Computed values

MgTiRh4Zn2 (P4/mmm), P4/mmm order with 100% unlike pairs by DFT (r2SCAN) -> lattice constant a 4.268 Å, lattice constant c 6.084 Å, density 9.207 g/cm³, mean distance to the nearest neighbour 2.613 Å